Task: estimate the ωB97M-V//ωB97X-D3(BJ) result for the Al(CH₂)(CH₃)Cl + HBr abstraction channel of the gas-phase Br + Al(CH₃)₂Cl reaction.
Answer: reaction enthalpy at 298 K 55.7 kJ/mol, Gibbs energy of reaction at 100 °C and 1 bar 46.7 kJ/mol, Gibbs energy of reaction at 200 °C and 1 bar 43.7 kJ/mol, Gibbs energy of reaction at 300 °C and 1 bar 40.5 kJ/mol and Gibbs energy of reaction at 400 °C and 1 bar 37.2 kJ/mol

Q: What does HSE06 on r2SCAN geometries give for an O atom (bonded to 2 In and 2 Ga; to 1 In and 2 Ga without the defect; 3.93 Å from the defect) at interstitial H (charge -1; as a hydroxyl; nearest metals Ga at 2.4 Å, Ga at 2.5 Å, In at 2.6 Å, In at 2.9 Å and Ga at 3.3 Å) in amorphous InGaZnO_x (In/Ga/Zn molar ratio 3/2/1) (remark: such values missed their lab check; a learned potential made the glass; metals trap two of the electrons, and in HSE06 such forms are almost never as stable as charge +1)?
A: The quadrupole coupling C_Q of ¹⁷O is -1.47 MHz.

Q: What does HSE06 at r2SCAN's lattice give for Na on Sr's site next to interstitial H in tetragonal SrTiO3 (I4/mcm) (charge 0, C1 but nearly Cs symmetry) (remark: the perfect host has unstable modes in r2SCAN)?
A: The bond length H-O (at the defect) is 0.960 Å and the distance H···O (to the nearest acceptor that the defect's H faces) is 2.238 Å.

Task: estimate the r2SCAN meta-GGA result for C-doped BP (F-43m, 3.12% of B sites substituted, 1.3×10²¹ cm⁻³) (periodic charge-neutral doping, pristine r2SCAN lattice constants, SOC not included) (remark: the same calculation in HSE06 missed its lab check).
Answer: optical effective mass (undoped host with as many electrons in rigid bands) 0.414 m_e and unscreened plasma energy (undoped host with as many electrons in rigid bands) 2.11 eV

Task: estimate the r2SCAN with half a core hole result for an O atom (of a hydroxyl; neighbours In at 2.15 Å (which has 6 O), In at 2.19 Å (6 O), In at 2.48 Å (6 O); H at 0.964 Å; 0.96 Å from the defect) at interstitial H (charge +1; as a hydroxyl; nearest metals In at 2.6 Å, Zn at 2.7 Å, In at 2.8 Å, Ga at 3.0 Å and In at 3.1 Å) in low-density a-InGaZnO₄ (ρ = 5.53 g/cm³) (1 eV line broadening, absolute energy scale set by the measured peak of ZnO) (remark: such values missed their lab check; a learned potential made the glass).
Answer: onset of the O K-edge absorption (where the cross-section reaches 0.25 Mb) 533.47 eV, centroid of the O K-edge absorption (over 528 to 548 eV) 540.13 eV, peak energy of the O K-edge absorption (1st of 3 peaks) 535.2 eV, peak energy of the O K-edge absorption (2nd of 3 peaks) 541.4 eV and peak energy of the O K-edge absorption (3rd of 3 peaks) 545.9 eV

Q: What does DD-r2SCAN + one-dimensional multiphonon theory with HSE06 coupling give for the oxygen-sulfur pair (Oᵢ–S(Si)) in Si-I (total magnetic moment 0 μB for q = +2 and 1 μB for q = +1) (remark: such values missed their lab check badly, and real capture can be far faster)?
A: The direct multiphonon capture cross-section at 300 K (hole capture at charge +1) is 1.2e-16 cm².

Q: What does B3LYP-D4/C-PCM give for the fourth transition state in the aqueous cleavage of the Si-O bond of SiF3-OSi(OH)3 (a cluster model of SiO2) by water (helped by F⁻) (3 further explicit waters, etchant at 1 mol/L, associative path; at this point: Si-O breaks)?
A: The Si-O distance (bond to the leaving group) is 2.731 Å and the magnitude of the imaginary frequency is 33 cm-1.

Q: What does r2SCAN meta-GGA give for an O atom (bonded to 2 Ga and 1 Zn; 2.89 Å from the defect) at an O vacancy holding one H (charge -1; as H on metal; the missing O was bonded to 1 In, 1 Ga and 2 Zn; nearest metals Zn at 1.9 Å, Zn at 2.0 Å, Ga at 2.2 Å, In at 2.2 Å and Ga at 3.4 Å) in amorphous InGaZnO_x (In/Ga/Zn molar ratio 1/4/1) (remark: not checked against measurements; a learned potential made the glass; metals trap two of the electrons, and in HSE06 such forms are almost never as stable as charge +1; includes a lasting rearrangement of the glass; without the cell's charged background, about 0.2 eV higher per unit of positive charge; with the core hole its sign may differ)?
A: The initial-state O 1s binding-energy shift (relative to its element's mean in the defect-free film) is 0.18 eV and the initial-state O 1s binding-energy shift (relative to the same atom without the defect) is 0.09 eV.

Q: What does DD-PBE0 on HSE06 geometries give for tellurium replacing oxygen (Te(O)) in β-Ga₂O₃ (charge +1, spin 1/2, on the O site with 3 Ga at a mean 1.91 Å, about Cs symmetry, nucleus: Ga with 5 O at 1.90 to 2.14 Å and 1 Te at 2.53 Å, 2.53 Å from the atom with the most spin, mean of 2 alike) (remark: this charge is never the stable one)?
A: The quadrupole coupling eQVzz/h of ⁶⁹Ga is -20.4 MHz and the net spin on the atom (in its Voronoi cell) is 0.019 electrons.

Q: What does HISS give for H interstitial in amorphous In-W-O (In:W = 14:1) (156-atom supercell, sample 4, E_F at the CBM, referenced to ½H₂) (remark: a learned potential made the glass; the activation energy is too high, to judge by measurements on In-Ga-Zn oxides)?
A: The lowest formation energy plus long-range migration barrier (charge +1) is 0.00 eV.

Q: What does B3LYP-D4/C-PCM give for the third transition state in the aqueous cleavage of the Si-O bond of Si(OH)3-OSi(CH3)3 (a cluster model of a silylated oxide or low-k film) by water (3 further explicit waters, in pure water, associative path; at this point: Si-O breaks)?
A: The Si-O distance (bond to the leaving group) is 2.234 Å and the magnitude of the imaginary frequency is 135 cm-1.

Task: estimate the r2SCAN+rVV10 result for initially clean Nb(110) after adsorption of 9.8 F atoms per nm² (0.92 nm^2 surface supercell) (remark: this method missed its lab check on level shifts).
Answer: work function 4.65 eV and change in work function from the unmodified surface -0.04 eV

Q: What does r2SCAN on r2SCAN+rVV10 geometries give for the reaction Si-O + HCl → Si-Cl + H-O of one molecule with one Si-O bond in MgSiO₃ glass (scission of one typical 1.73 Å bond, first shell of attacked Si: 4 O, of departing O: 2 Si + 1 Mg, O-centered angles involving this bond 120° and 132°) (remark: the same calculation in r2SCAN+rVV10 missed its lab check on reaction energies; a learned potential made the glass; other bonds change too; the search is unsure in glasses with a metal; the molecule falls apart with no barrier)?
A: The reaction energy (from the free gas and the empty glass, negative if favourable) is 1.14 eV.

Q: What does optB88-vdW//rev-vdW-DF2 give for the reaction MoCp2Cl2* → MoCpCl2* + (Cp)* on Mo(110) precovered with 5.7 CH3 per nm² (cell cross-section 1.75 nm^2) (remark: the same calculation in rev-vdW-DF2 missed its lab check on clean surfaces' barriers; any barrier to entering the layer is left out; no saddle, and the path may rise further)?
A: The energy of the proposed path's top relative to the gas-phase reactant is -0.60 eV.

Q: What does harmonic transition-state theory on rev-vdW-DF2 give for SiI₃N(C(CH₃)(NCH₃))(CH₃)* → Me-amd* + SiI₃* on the Co/Si-terminated CoSi₂(110) surface (Me-amd: N,N'-dimethylacetamidinate) (remark: this method missed its lab check on barriers; a lower, chelated state may have been missed; the saddle is mainly another motion than the bond's breaking; further bonds break past the saddle)?
A: The log10 of the forward rate constant in s⁻¹ (200 °C) is 9.3, the log10 of the forward rate constant in s⁻¹ (300 °C) is 10.0 and the log10 of the forward rate constant in s⁻¹ (400 °C) is 10.5.

Task: estimate the HSE06 hybrid DFT result for the fluorine-aluminum pair (F(O)–Al(Sc)) in cubic Sc₂O₃ (Ia3̄) (minimum-energy configuration at every charge state) (remark: not checked against measurements).
Answer: relaxation volume (charge -1, Fermi level at the valence band top) -2.5 Å³, relaxation volume (charge -1, Fermi level at the conduction band bottom) -3.8 Å³, slope of the formation energy with tensile biaxial strain in the (001) plane (charge -1, Fermi level at the valence band top, minimum over orientations) 12 meV/%, slope of the formation energy with tensile biaxial strain in the (001) plane (charge -1, Fermi level at the valence band top, maximum over orientations) 46 meV/%, slope of the formation energy with tensile strain under uniaxial stress along [110] (charge -1, Fermi level at the valence band top, minimum over orientations) -14 meV/% and slope of the formation energy with tensile strain under uniaxial stress along [110] (charge -1, Fermi level at the valence band top, maximum over orientations) 46 meV/%

Q: What does r2SCAN on HSE06 geometries give for the tin-magnesium pair (Sn(C)–Mg(C)) in C (Fd3̄m) (charge +2, spin 1, about C3v symmetry, nucleus: Sn with 6 C at 2.01 to 2.29 Å and 1 Mg at 2.25 Å, part of the defect, 2.01 Å from the atom with the most spin) (remark: probably depends on the cell's size)?
A: The net spin on the atom (in its Voronoi cell) is 0.014 electrons.

Q: What does PBEsol on r2SCAN geometries give for solute Sn atoms in Mo₃Si (Pm3̄n) (chemical-potential range limited by precipitation of the pure elements or by vacancies forming spontaneously, without other compounds as competing phases) (remark: not checked against measurements)?
A: The equilibrium activation energy of diffusion as an interstitial, from its most stable site (Mo-rich) is 10.34 eV and the equilibrium activation energy of diffusion as an interstitial, from its most stable site (Si-rich) is 8.86 eV.

Q: What does LAK with a full core hole on r2SCAN geometries give for an O atom (neighbours Ga at 1.82 Å (which has 4 O), Ga at 1.89 Å (5 O), Zn at 2.09 Å (4 O)) in amorphous gallium-zinc oxide (2:1 Ga:Zn) (melt-quench model no. 3, without defects, 1 eV smearing, energy calibration from the experimental ZnO peak position) (remark: not checked against measurements; a learned potential made the glass)?
A: The peak cross-section of the O K-edge absorption (1st of 3 peaks) is 1.11 Mb, the peak cross-section of the O K-edge absorption (2nd of 3 peaks) is 0.69 Mb and the peak cross-section of the O K-edge absorption (3rd of 3 peaks) is 0.50 Mb.

Task: estimate the B3LYP-D4/C-PCM with no outer waters result for [Mn(HNO₃)(OH)(H₂O)₄]²⁺(aq) (octahedral, quintet, ligand bound by 1 O, protonated at O; ligand, in any protonation state: nitrate).
Answer: bond length from Mn to the ligand's O 2.327 Å, bond length from Mn to hydroxide 1.822 Å, shortest bond length from Mn to water 1.982 Å and longest bond length from Mn to water 2.137 Å

Task: estimate the ωB97M-V//r2SCAN+rVV10 result for the reaction Zr(NH3)* + 4 F* → Zr vacancy + ZrF4(NH3)(g) at a top Zr atom (originally bonded to 6 F; already out on the surface, 6.4 Å from its lattice site) on fluorinated monoclinic ZrO2(-111), with 18.0 F per nm² (in a rebuilt form of the surface, 1.33 nm² cell) (remark: not checked against measurements; includes a rearrangement of the surface; the surface has many rebuilt forms, and lower ones may exist; the surface is metastable, as it has a lower form).
Answer: desorption energy of the etch product 2.93 eV

Task: estimate the rev-vdW-DF2 result for the elementary step Ni(NO)* → Ni* + NO* on the Al-terminated Ni₂Al₃(101̄1) slab (remark: this method missed its lab check; a ligand is bound by another atom than usual).
Answer: activation barrier from the adsorbed reactant 0.25 eV

Q: What does r2SCAN meta-GGA give for titanium replacing lanthanum (Ti(La)) in hexagonal La₂O₃ (P3̄m1) (total magnetic moment 1 μB for q = 0 and 0 μB for q = -1, metastable configuration at q = 0) (remark: the spin is unsure; one vibration describes it poorly; the host also self-traps holes; from an extrapolated curve; such barriers missed their lab check, and real ones can be far lower)?
A: The Marcus capture barrier (hole capture at charge -1) is 1.77 eV.

Task: estimate the r2SCAN meta-GGA result for a Ga atom (neighbours O at 1.82, 1.82, 1.88 and 1.88 Å; nearest metal Ga at 3.03 Å; 3.62 Å from the defect) at an O vacancy holding two H (charge +1; as two H on metals; the missing O was bonded to 2 Ga and 1 Zn; nearest metals Ga at 1.8 Å, Ga at 2.2 Å, Zn at 2.3 Å, Ga at 2.9 Å and Ga at 3.2 Å) in amorphous gallium-zinc oxide (5:1 Ga:Zn) (remark: a learned potential made the glass; the structure isn't a minimum in HSE06; this form is never the stable one in HSE06).
Answer: net s spin on the atom (in its PAW sphere) 0.000 electrons, net p spin on the atom (in its PAW sphere) 0.000 electrons and net d spin on the atom (in its PAW sphere) 0.001 electrons

Task: estimate the RPBE//r2SCAN+rVV10 result for the reaction O(surface) + Br2(g) → 2 Br(surface) + 1/2 O2(g) on initially bare (110) surface of rutile GeO₂ after exchanging 1.9 oxygen atoms per square nanometer for 2 bromine atoms apiece (1.07 nm^2 surface supercell) (remark: not checked against measurements; sensitive to the slab's thickness).
Answer: mean reaction energy (from zero up to this coverage) 1.00 eV

Task: estimate the rev-vdW-DF2 result for an ordered monolayer of the carboxylic acid C7H5F9O2 (R-COOH → RCOO* + H*, R = 1H,1H,2H,2H-perfluorohexyl, H* on a surface anion) on bare AlN(10-10) (3.24 molecules per nm², 1 per cell) (remark: this kind of calculation missed its lab check; such tilts were far too large).
Answer: tilt of the tails from the surface normal 45 degrees

Q: What does HSE06 ΔSCF on r2SCAN geometries give for an O atom (neighbours Ga at 1.86 Å (which has 4 O), In at 2.25 Å (5 O), In at 2.35 Å (6 O), In at 2.41 Å (6 O); 2.4 Å from the defect) at an O vacancy (charge 0; the missing O was bonded to 1 In and 2 Ga; nearest metals Ga at 1.7 Å, Ga at 2.0 Å, In at 2.4 Å, In at 2.9 Å and Ga at 3.7 Å) in amorphous indium-gallium oxide (2:1 In:Ga) (remark: not checked against measurements; a learned potential made the glass; it may ionize in a larger cell)?
A: The core-level O 1s binding-energy shift (relative to its element's mean in the defect-free film) is 0.04 eV.

Task: estimate the HISS result for the vacancy-nitrogen pair (V(Zn)–N(O)) in zincite (ZnO) (total magnetic moment 2 μB for q = +1 and 1 μB for q = 0, metastable configuration at q = +1) (remark: one charge is never the lowest (negative U); such barriers missed their lab check, and real ones can be far lower).
Answer: classical capture barrier from the configuration-coordinate curves (hole capture at charge 0) 0.22 eV

Task: estimate the ωB97M-V/C-PCM//B3LYP-D4 result for Si–O bond cleavage in Si(OSiH₃)(OH)F-OSiH₃ (a cluster model of SiO₂) by aqueous F⁻ in the presence of NH₄⁺ (microsolvated by 3 additional H2O, c(preassociated etchant) = 1 mol/L, associative path) (remark: this method missed its lab check; the change with temperature is unreliable).
Answer: log10 of the Eyring rate per bond in s⁻¹ (80 °C, 1 mol/L of preassociated etchant) 2.5

Q: What does r2SCAN meta-GGA give for S substituting for Si at the coincidence interface of tetragonal MoSi2(110) with Ru(0001) (substituting for Si 3.4 Å from the interface plane, one solute atom per 1.24 nm², matched at 7:19 surface cells, rotated by 4.2°, Ru strained by 1.6% and 1.3%) (remark: not checked against measurements; an idealized interface, with no sites tried inside the Ru)?
A: The segregation energy from a substitutional site in bulk MoSi2 (negative if bound) is -0.73 eV.

Task: estimate the r2SCAN+rVV10 result for (Zn, Ta) co-doped rutile TiO₂ with 2 Zn and 4 Ta on Ti sites in 12 formula units (lowest arrangement found, stress-free, space group Cmmm) (remark: not checked against measurements).
Answer: effective coordination number of Ta 5.8, largest displacement of Ta from its ideal site 0.07 Å, mean bond length of Zn 2.085 Å, shortest bond of Zn 2.042 Å, effective coordination number of Zn 6 and largest displacement of Zn from its ideal site 0.00 Å

Q: What does optB88-vdW//rev-vdW-DF2 give for the reaction Pt(CH3)3(Cp)* → Pt(cyclo[CCHCHCHCH])(CH3)3* + H* on Si-terminated PtSi(011) (axes b < a < c) precovered with 5.7 I per nm² (1.58 nm² cell) (remark: the same calculation in rev-vdW-DF2 missed its lab check on clean surfaces' barriers; the layer rearranges into a higher form than its reference, and a lower one may exist)?
A: The energy of the transition state relative to the gas-phase reactant is 1.31 eV.